First-principles data

## pristine (001) facet of monoclinic-phase WO3, ordered monolayer of the carboxylic acid C12H24O3 (R-COOH → RCOO* + H*, R = 11-hydroxyundecyl, H* on a surface anion), molecules packed at 3.69 per nm², 2 to a cell
r2SCAN+rVV10 on rev-vdW-DF2 geometries results
remark: this kind of calculation missed its lab check; such changes were mostly too negative; protons moved, so the layer isn't quite the equation's product
Φ_coated − Φ_uncoated (step in E_vac at zero band bending): -1.77 eV

## clean α-Al2O3(0001) surface, ordered monolayer of the sulfonic acid C6H6O3S (R-SO3H → RSO3* + H*, R = phenyl, H* on a surface anion), molecules packed at 2.56 per nm², 1 to a cell
rev-vdW-DF2 results
remark: this kind of calculation missed its lab check; such changes were mostly too negative
Φ_coated − Φ_uncoated (step in E_vac at zero band bending): 0.23 eV

## clean W(110), ordered monolayer of the amine C6H7N (R-NH2 → RNH2*, R = phenyl), molecules packed at 3.54 per nm², 1 to a cell
r2SCAN+rVV10 on rev-vdW-DF2 geometries results
remark: this kind of calculation missed its lab check; such changes were mostly too negative
work function change upon coating: -2.21 eV

## pristine TiN(100), ordered monolayer of the phosphonic acid C6H7O3P (R-PO(OH)2 → RPO3* + H2, R = phenyl), molecules packed at 3.74 per nm², 1 to a cell
BEEF-vdW on rev-vdW-DF2 geometries results
remark: this kind of calculation missed its lab check; such changes were mostly too negative
work function change upon coating: 0.54 eV

## clean Mo(110), ordered monolayer of the amine C12H27N (R-NH2 → RNH2*, R = dodecyl), molecules packed at 3.58 per nm², 1 to a cell
BEEF-vdW on rev-vdW-DF2 geometries results
remark: this kind of calculation missed its lab check; such changes were mostly too negative
work function change upon coating: -2.28 eV

## pristine Cu2O(111), ordered monolayer of the amine C12H27N (R-NH2 → RNH2*, R = dodecyl), molecules packed at 4.84 per nm², 3 to a cell
rev-vdW-DF2 results
remark: this kind of calculation missed its lab check; such changes were mostly too negative; a non-stoichiometric surface may be more stable; not every molecule is bonded to the surface; includes a rearrangement of the surface
Φ_coated − Φ_uncoated (step in E_vac at zero band bending): -2.41 eV

## clean Cu(111), ordered monolayer of the alkyne C20H38 (R-C≡CH → RCC* + ½ H2, R = octadecyl), molecules packed at 3.64 per nm², 1 to a cell
rev-vdW-DF2 results
remark: this kind of calculation missed its lab check; such changes were mostly too negative
work function change upon coating: -1.78 eV

## clean Au(111), ordered monolayer of the phosphonic acid C18H39O3P (R-PO(OH)2 → RPO3H* + ½ H2, R = octadecyl), molecules packed at 3.43 per nm², 1 to a cell
BEEF-vdW on rev-vdW-DF2 geometries results
remark: this kind of calculation missed its lab check; such changes were mostly too negative; without the herringbone reconstruction
work function change upon coating: -0.60 eV

## clean Ag(111), ordered monolayer of the thiol C12H26S (R-SH → RS* + ½ H2, R = dodecyl), molecules packed at 3.97 per nm², 2 to a cell
BEEF-vdW on rev-vdW-DF2 geometries results
remark: this kind of calculation missed its lab check; without the metal adatoms that real thiolates bind; such changes were mostly too negative
work function change upon coating: -0.55 eV

## anatase-type TiO2 with a clean exposed (101) plane, ordered monolayer of the amine C12H27N (R-NH2 → RNH2*, R = dodecyl), molecules packed at 5.17 per nm², 2 to a cell
r2SCAN+rVV10 on rev-vdW-DF2 geometries results
remark: this kind of calculation missed its lab check; such changes were mostly too negative
Φ_coated − Φ_uncoated (step in E_vac at zero band bending): -2.92 eV

## clean Pt(111), ordered monolayer of the thiol C4H10S (R-SH → RS* + ½ H2, R = butyl), molecules packed at 3.75 per nm², 1 to a cell
optB88-vdW on rev-vdW-DF2 geometries results
remark: this kind of calculation missed its lab check; such changes were mostly too negative; noisy by about 0.05 eV
work function change upon coating: -2.06 eV

## 4H-SiC(0001), with one OH on each top Si atom, ordered monolayer of the silanetriol C18H40O3Si (O-H* + R-Si(OH)3 → O-Si(OH)2R* + H2O, R = octadecyl), 4.07 molecules per nm², 1 per cell
optB88-vdW on rev-vdW-DF2 geometries results
remark: this kind of calculation missed its lab check; on the hexagonally stacked one of this polytype's two terraces; such changes were mostly too negative; the silanes aren't cross-linked
Φ_coated − Φ_uncoated (step in E_vac at zero band bending): 0.77 eV

## bare wurtzite ZnO(10-10), ordered monolayer of the phosphonic acid C12H27O3P (R-PO(OH)2 → RPO3H* + H*, R = dodecyl, H* on a surface anion), 2.98 molecules per nm², 1 per cell
BEEF-vdW on rev-vdW-DF2 geometries results
remark: this kind of calculation missed its lab check; such changes were mostly too negative; protons moved, so the layer isn't quite the equation's product
Φ_coated − Φ_uncoated (step in E_vac at zero band bending): 0.36 eV

## clean Co(0001), ordered monolayer of the phosphonic acid C11H23O3P (R-PO(OH)2 → RPO3H* + ½ H2, R = undec-10-enyl), molecules packed at 3.81 per nm², 1 to a cell
rev-vdW-DF2 results
remark: this kind of calculation missed its lab check; such changes were mostly too negative
work function change upon coating: -1.30 eV

## pristine (-111) facet of monoclinic-phase HfO2, ordered monolayer of the alcohol C4H10O (R-OH → RO* + H*, R = butyl, H* on a surface anion), molecules packed at 4.58 per nm², 2 to a cell
optB88-vdW on rev-vdW-DF2 geometries results
remark: this kind of calculation missed its lab check; such changes were mostly too negative; protons moved, so the layer isn't quite the equation's product
Φ_coated − Φ_uncoated (step in E_vac at zero band bending): -1.55 eV

## α-cristobalite SiO2(101) surface with 4.9 single silanol groups per nm², ordered monolayer of the aminosilane C14H16F17NSi (O-H* + R-SiMe2(NMe2) → O-SiMe2R* + HNMe2, R = 1H,1H,2H,2H-perfluorodecyl), molecules packed at 2.45 per nm², 2 to a cell
BEEF-vdW on rev-vdW-DF2 geometries results
remark: this kind of calculation missed its lab check; such changes were mostly too negative
Φ_coated − Φ_uncoated (step in E_vac at zero band bending): -0.07 eV

## Si(111), with one H on each top Si atom, ordered monolayer of the alkene C6H12 (Si-H* + R-CH=CH2 → Si-CH2CH2R*, R = butyl), 3.13 molecules per nm², 2 per cell
rev-vdW-DF2 results
remark: this kind of calculation missed its lab check; such changes were mostly too negative
Φ_coated − Φ_uncoated (step in E_vac at zero band bending): -0.61 eV

## pristine (-111) facet of monoclinic-phase ZrO2, ordered monolayer of the thiol C6H6S (R-SH → RS* + H*, R = phenyl, H* on a surface anion), molecules packed at 2.25 per nm², 1 to a cell
BEEF-vdW on rev-vdW-DF2 geometries results
remark: this kind of calculation missed its lab check; such changes were mostly too negative
Φ_coated − Φ_uncoated (step in E_vac at zero band bending): -0.43 eV

## clean Ru(0001), ordered monolayer of the amine C12H27N (R-NH2 → RNH2*, R = dodecyl), molecules packed at 5.29 per nm², 1 to a cell
optB88-vdW on rev-vdW-DF2 geometries results
remark: this kind of calculation missed its lab check; such changes were mostly too negative; noisy by about 0.05 eV
work function change upon coating: -3.18 eV